DFT results

AlZr$_{4}$C$_{2}$Se (space group P-6m2) was studied in r2SCAN, where its absorption cross section per unit volume of a small sphere in water from 400 to 700 nm equals 16 μm²/μm³ and its absorption cross section per unit volume of a small sphere in water from 700 to 1350 nm equals 5.9 μm²/μm³.